{"formula": "an N vacancy near the interface of Si3N4 on the polar faces of Al0.25Ga0.75N", "case": "5.0 Å into the amorphous Si3N4 from interface 1, the metal face, (0001), of Al0.25Ga0.75N against Si3N4, at a site bonded to 3 Si", "xc": "DFT (r2SCAN)", "remark": "one site in one model; includes a wider rearrangement of the stack; the same calculation in HSE06 missed its lab check", "thermodynamic charge transition level ε(+1/0) referenced to the Al0.25Ga0.75N valence band maximum [eV]": 2.04, "thermodynamic charge transition level ε(0/-1) referenced to the Al0.25Ga0.75N valence band maximum [eV]": 2.77}
{"formula": "SiHCl3(ads) → SiHCl2(ads) + Cl(ads) on Si-terminated TaSi2(10-12), CH3-precovered at 7.9 nm⁻²", "case": "1.53 nm² cell", "xc": "harmonic transition-state theory on r2SCAN+rVV10//rev-vdW-DF2", "remark": "the same calculation in rev-vdW-DF2 missed its lab check on clean surfaces' barriers; the layer has a lower arrangement that the search missed; the barrier may be too high, as the path starts above the reactants' lowest state; the surface itself rearranges; the layer rearranges into a higher form than its reference, and a lower one may exist; the barrier may be too low, as DFT didn't follow the whole path", "base-10 logarithm of the reaction probability per incident gas molecule at 300 °C, if not blocked by the layer": -17.8}
{"formula": "GaAl7N8", "sg": "Cm", "case": "Ca on Ga's site, an ordered alloy", "xc": "DFT (r2SCAN)", "number of unpaired electrons in the 0 charge state": 1, "number of unpaired electrons in the -1 charge state": 0.0}
{"formula": "F-precovered Rh(111) (9.9 F per nm²) with adsorbed CH3CHOH", "case": "1.01 nm² cell", "xc": "optB88-vdW//rev-vdW-DF2", "remark": "the same calculation in rev-vdW-DF2 missed its lab check on clean surfaces; includes a transfer of charge that depends on the cell, and is probably overstated; it binds differently on the clean surface", "shift in adsorption energy vs. the clean surface (positive if weaker) [eV]": -1.35}
{"formula": "B-Ta2O5", "sg": "C2/c", "case": "As on Ta's site", "xc": "r2SCAN with HSE06 band edges", "remark": "a further charge may be stable", "highest stable charge state [e]": 1}
{"formula": "amorphous In-Zn-O with In:Zn = 2:1", "case": "O atom (neighbours Zn at 1.92 Å (which has 4 O), Zn at 1.93 Å (4 O), Zn at 1.95 Å (4 O), Zn at 1.99 Å (4 O)), defect-free, quenched sample 3", "xc": "HSE06 ΔSCF on r2SCAN geometries", "remark": "not checked against measurements; a learned potential made the glass", "XPS chemical shift ΔEb of the O 1s level relative to its mean in the defect-free film [eV]": 0.62}
{"formula": "hexagonal La2O3", "sg": "P-3m1", "case": "pair made of the O vacancy and Ge replacing La, charge 0, spin 1/2, on the O site with 4 La at a mean 2.39 Å, about Cs symmetry, nucleus: La with 6 O at 2.32 to 2.84 Å, 3.91 Å from the atom with the most spin", "xc": "hybrid DFT (HSE06)", "remark": "this charge is never the stable one", "Voronoi spin population of the atom [electrons]": 0.078, "l = 0 projected spin population in the atom's PAW sphere [electrons]": 0.002, "p-projected spin magnetization within the atom's PAW sphere [electrons]": 0.004, "Nd↑ − Nd↓ in the atom's PAW sphere [electrons]": 0.018, "Nf↑ − Nf↓ in the atom's PAW sphere [electrons]": 0.003}
{"formula": "Ni_Pt paired with an adjacent V_Se in unsupported monolayer 1T-PtSe2", "xc": "r2SCAN+rVV10", "remark": "depends on the cell's size; not checked against measurements", "formation energy when neutral (from fcc Ni, fcc Pt and solid Se) [eV]": 2.32}
{"formula": "alpha-quartz SiO2", "case": "pair made of Mg replacing Si and B replacing Si, in its lowest form at each charge", "xc": "hybrid DFT (HSE06)", "remark": "the supercell may bias an open shell's anisotropy; not checked against measurements", "variation in defect formation energy with Fermi level at the top of the valence band, charge state -2, isotropic volume change of -1.5% [meV]": 20, "variation in defect formation energy with Fermi level at the top of the valence band, charge state -2, isotropic volume change of +1.5% [meV]": -25, "strain-induced shift in formation energy under -2% in-plane biaxial strain on (001), q = -2, EF = E_VBM [meV]": 60, "strain-induced shift in formation energy under +2% in-plane biaxial strain on (001), q = -2, EF = E_VBM [meV]": -122, "E_form(ε = -1%) − E_form(ε = 0), uniaxial σ ∥ [100], q = -2, EF = EV, lowest-energy orientation [meV]": -25, "E_form(ε = +1%) − E_form(ε = 0), uniaxial σ ∥ [100], q = -2, EF = EV, lowest-energy orientation [meV]": -78}
{"formula": "amorphous In-Zn-O with In:Zn = 5:1", "case": "O atom (bonded to 3 In and 1 Zn; 4.00 Å from the defect) at an O vacancy holding one H (charge -1; as H on metal; the missing O was bonded to 4 In; nearest metals In at 1.9 Å, In at 2.0 Å, In at 2.3 Å, In at 2.9 Å and Zn at 3.7 Å)", "xc": "HSE06 on r2SCAN geometries", "remark": "such values missed their lab check; a learned potential made the glass; it may ionize in a larger cell; metals trap two of the electrons, and in HSE06 such forms are almost never as stable as charge +1; the sign means little, as η is near 1", "oxygen-17 quadrupolar coupling C_Q [MHz]": -1.86}
{"formula": "hydroxylated monoclinic HfO2(-111), with 2.3 terminal OH and 2.3 bridging OH per nm²", "case": "N atom (in C6H17HfN3; bonded to 2 C and Hf, and to Hf of the surface; N-C 1.48 Å, N-Hf 2.18 Å, N-surface Hf 2.39 Å) of the adsorbed product of the step O-Hf(NMe2)3* + O → O-Hf(NMe2)2(NMeCH2)* + OH (earlier: Hf(NMe2)4 binds at O-H and loses NMe2 as HNMe2), coverage 0.76 per nm²", "xc": "r2SCAN ΔSCF on r2SCAN+rVV10 geometries", "remark": "its lab check passed, but had no case like this; the product may have lower forms", "N 1s BE (vs. E_vac of the adsorbate-free surface, one-point calibration to experiment) [eV]": 403.22}
{"formula": "hydrogen-covered AlN(0001)", "case": "reaction InCH3(g) + H* → InH(CH3)* (insertion in a surface bond) at a surface Al atom, H on three top atoms in four, 1.00 nm² cell", "xc": "HSE06-D3(BJ)//r2SCAN+rVV10", "remark": "not checked against measurements; other bonds change too", "product energy referenced to the separated reactants [eV]": -2.85}
{"formula": "In-Ga-Zn oxide (amorphous, 10:1:1 metal atomic ratio)", "case": "In atom (bonded to 6 O; 2.60 Å from the defect) at interstitial H (charge +1; as a hydroxyl; nearest metals In at 2.5 Å, In at 2.6 Å, In at 2.6 Å, In at 2.7 Å and In at 3.2 Å)", "xc": "HSE06 on r2SCAN geometries", "remark": "such values missed their lab check, which had only other elements; a learned potential made the glass; the sign means little, as η is near 1", "¹¹⁵In C_Q [MHz]": 73}
{"formula": "cubic BAs", "sg": "F-43m", "case": "vanadium replacing B, net spin 2 μB at charge 0 and 3 μB at charge -1, in a metastable form at charge -1", "xc": "DD-r2SCAN", "mass-weighted lattice relaxation ΔQ between the 0 and -1 charge states [amu^½ Å]": 3.08, "maximum ionic displacement between the 0 and -1 charge states [angstrom]": 0.24}
{"formula": "wurtzite BeO", "case": "Bi replacing Be", "xc": "DFT (r2SCAN)", "dNN(Bi–O) at q = +3 [angstrom]": 1.97, "Bi dopant offset from the lattice site at q = +3 [angstrom]": 0.13, "dNN(Bi–O) at q = +2 [angstrom]": 2.04, "Bi dopant offset from the lattice site at q = +2 [angstrom]": 0.03, "dNN(Bi–O) at q = +1 [angstrom]": 2.11, "Bi dopant offset from the lattice site at q = +1 [angstrom]": 0.03}
{"formula": "second transition state in the aqueous cleavage of the Si-C bond of Si(OSiH3)2(OH)-CH3 (a cluster model of a low-k organosilicate) by water (helped by NH3)", "case": "3 further explicit waters, etchant at 1 mol/L, associative path; at this point: Si-C breaks and H transfer", "xc": "B3LYP-D4/C-PCM", "Si–C(leaving group) distance [angstrom]": 2.539, "absolute value of the imaginary frequency [cm^-1]": 926}
{"formula": "As1 Nb1", "sg": "I41md", "case": "unsupported 1.13-nm-thick nanosheet with (112) faces, made, 10 atomic layers, unlike faces with the top one Nb-terminated, with 3.2 O atoms/nm² adsorbed in an ordered layer on the top face", "xc": "PBEsol on rescaled r2SCAN geometries", "remark": "functionals differ widely on its moments", "max. site magnetic moment [μB]": 0.00}
{"formula": "In-Ga-Zn oxide (amorphous, 1:2:1 metal atomic ratio)", "case": "O atom (bonded to 1 In and 2 Ga; to 2 In and 2 Ga without the defect; 3.12 Å from the defect) at an O vacancy (charge +2; the missing O was bonded to 1 In, 1 Ga and 1 Zn; nearest metals Zn at 2.4 Å, Ga at 2.8 Å, In at 2.9 Å, Ga at 3.1 Å and Ga at 3.2 Å)", "xc": "HSE06 on r2SCAN geometries", "remark": "such values missed their lab check; a learned potential made the glass; the sign means little, as η is near 1", "oxygen-17 quadrupolar coupling C_Q [MHz]": -2.96}
{"formula": "SiO2/GaN(1-100)", "case": "Si atom (bonded to 3 O at 1.59 to 1.85 Å and 1 Ga at 2.51 Å; 1.8 Å from the defect's centre; 0.9 Å into the amorphous SiO2 from the interface) at an N vacancy (charge +1; 0.6 Å into the GaN from the interface) in a stack", "xc": "PBEsol ΔSCF on HSE06 geometries", "remark": "atoms' shifts narrowly missed their lab check; one small model of the interface; atoms move off their sites; the frozen core made Si's shifts 12% too large in test molecules", "Si 2p XPS peak shift toward higher binding energy from the average position inside the amorphous SiO2 before the defect is introduced [eV]": -0.03, "ΔE_init(Si 2p) relative to the mean binding energy inside defect-free a-SiO2 [eV]": 1.09, "final-state contribution to the Si 2p core-level shift relative to the mean line inside defect-free amorphous SiO2 [eV]": -1.12}
{"formula": "beta-Si3N4", "sg": "P63/m", "case": "pair made of Hf replacing Si and Al replacing Si, charge 0, spin 1/2, about Cs symmetry, nucleus: N with 3 Si at 1.75 to 1.77 Å, 2.83 Å from the atom with the most spin, mean of 2 alike", "xc": "hybrid DFT (HSE06)", "p-projected spin magnetization within the atom's PAW sphere [electrons]": 0.076}
{"formula": "B in-diffusion at Ru(10-15) (stepped surface)", "case": "1.0 B atoms/nm², from its most stable site on the surface to that up to 2.15 Å deep", "xc": "rev-vdW-DF2 + harmonic transition-state theory", "remark": "not checked against measurements; the highest saddle may be that of a move along the surface; the saddle leads to a state with a displaced host atom", "rate constant at 200 °C expressed as log₁₀(k/s⁻¹)": -6.0, "rate constant at 300 °C expressed as log₁₀(k/s⁻¹)": -2.7, "rate constant at 400 °C expressed as log₁₀(k/s⁻¹)": -0.3}
{"formula": "CH3N(CH2)CH3 adsorbed on Al-terminated D023-ZrAl3(110)", "xc": "rev-vdW-DF2", "adsorbate net charge from Bader charge analysis [e]": -0.83, "ΔΦ upon adsorption (1 adsorbate per 1.47 nm²) [eV]": -0.57, "highest-frequency harmonic mode of the adsorbate [cm^-1]": 3027}
{"formula": "zinc-blende SiGe", "sg": "F-43m", "case": "Sn on Ge's site next to interstitial F, an ordered alloy, charge -1, C3v symmetry, local vibrational mode: the 2nd highest of 3, in a phonon gap", "xc": "RPBE at r2SCAN's lattice", "remark": "its lab check passed, but had no case like this; may depend on the cell's size and k-points", "harmonic wavenumber ν̃ [cm^-1]": 270}
{"formula": "the aqueous cleavage of the Si-O bond of Si(CH3)(OH)2-OSiH3 (a cluster model of a low-k organosilicate) by acid hydrolysis with H3O⁺", "case": "1 further explicit water, etchant at 1 mol/L, associative path", "xc": "ωB97M-V/C-PCM//B3LYP-D4", "remark": "this method missed its lab check; with so few waters the barrier may be far off", "Δ‡G at 25 °C (greatest increase from the reactants or any preceding local minimum) [kJ/mol]": 66.9, "per-bond log10 TST rate (rate in s⁻¹) for 1 M etchant at T = 25 °C": 1.1}
{"formula": "the aqueous oxidation of the Si-Si bond of SiH(SiH3)(OH)-SiH3 (a cluster model of silicon) by ClO⁻", "case": "3 further explicit waters, etchant at 1 mol/L, one-step oxidation", "xc": "r2SCAN-D4/SMD//B3LYP-D4", "remark": "this method missed its lab check; only the oxidant's O transfer was searched, and its Cl transfer may be much faster", "Δ‡G at 25 °C (greatest increase from the reactants or any preceding local minimum) [kJ/mol]": 36.0, "per-bond log10 TST rate (rate in s⁻¹) for 1 M etchant at T = 25 °C": 6.5}
{"formula": "amorphous In-Ga-O with In:Ga = 2:1", "case": "Ga atom (with a share of the trapped electrons; neighbours O at 1.88, 1.90 and 1.94 Å; nearest metal Ga at 2.55 Å; 1.68 Å from the defect) at an O vacancy (charge 0; the missing O was bonded to 2 In and 2 Ga; nearest metals Ga at 1.6 Å, Ga at 1.7 Å, In at 2.6 Å, In at 2.8 Å and Ga at 3.4 Å)", "xc": "HSE06 ΔSCF on r2SCAN geometries", "remark": "not checked against measurements; a learned potential made the glass; includes a lasting rearrangement of the glass", "XPS chemical shift ΔEb of the Ga 2p level relative to its mean in the defect-free film [eV]": 0.10}
{"formula": "amorphous Ga-Zn-O with Ga:Zn = 2:1", "case": "O atom (bonded to 1 Ga and 3 Zn; to 2 Ga and 3 Zn without the defect; 2.38 Å from the defect) at an O vacancy holding one H (charge -1; as H on metal; the missing O was bonded to 2 Ga and 2 Zn; nearest metals Ga at 1.6 Å, Ga at 2.1 Å, Zn at 2.4 Å, Zn at 3.3 Å and Zn at 3.4 Å)", "xc": "HSE06 on r2SCAN geometries", "remark": "such values missed their lab check; a learned potential made the glass; metals trap two of the electrons; includes a lasting rearrangement of the glass", "oxygen-17 quadrupolar coupling C_Q [MHz]": -1.65}
{"formula": "Sc-substituted Zn0.67Mg0.33O in the rocksalt structure (cation-site occupancy: 8.33% Sc, 4.17% compensating vacancies)", "case": "stress-free, one quasi-random Zn26Mg16Sc4O48 cell", "xc": "r2SCAN+rVV10", "average Bader charge of Zn [e]": 1.32, "average Bader charge of Mg [e]": 1.75, "average Bader charge of Sc [e]": 2.06, "average Bader charge of O [e]": -1.47}
{"formula": "cubic Y2O3", "case": "pair made of N replacing O and N replacing O, charge +3, spin 1/2, about C1 symmetry", "xc": "hybrid DFT (HSE06)", "total spin population on the N atoms [electrons]": 0.86, "total spin population on the O atoms [electrons]": 0.06, "total spin population on the Y atoms [electrons]": 0.08}
{"formula": "bare Au(111)", "case": "ordered monolayer of the phosphonic acid C7H9O3P (R-PO(OH)2 → RPO3H* + ½ H2, R = benzyl), 4.58 molecules per nm², 2 per cell", "xc": "r2SCAN+rVV10 on rev-vdW-DF2 geometries", "remark": "not checked against measurements; without the herringbone reconstruction", "SAM formation energy per molecule vs the unfunctionalized surface and gas-phase precursor (negative if exothermic) [eV]": -0.89, "bare-substrate work function [eV]": 5.29}
{"formula": "Ge(111):H with one H per top Ge", "case": "etch step Br2(g) → Br (on a further Ge and a further Ge) + Br (on a further H), with the surface's Ge-Ge and Ge-H parted, which frees HBr (the first reaction of Br2 near the Ge-Ge back bond of (*Ge)GeBr3; once the site has reacted with 2 HBr), 1.25 nm² cell", "xc": "RPBE//r2SCAN+rVV10", "remark": "not checked against measurements", "ΔE_ads before reaction (negative if bound) [eV]": 0.11, "energy of reaction, separated reactants to product [eV]": 0.83}
{"formula": "beta-Ga2O3", "case": "pair made of Sn replacing Ga and Mg replacing Ga, charge +1, spin 1/2, on the Ga site with 6 O at a mean 2.00 Å and the Ga site with 6 O at a mean 2.00 Å, about C1 symmetry, nucleus: Ga with 6 O at 1.93 to 2.09 Å, 2.09 Å from the atom with the most spin", "xc": "hybrid DFT (HSE06)", "remark": "the isotropic part lacks core polarization", "Fermi contact term for ⁶⁹Ga [MHz]": -41.3, "b(⁶⁹Ga) (axial hf term, A∥ = a + 2b) [MHz]": -0.34}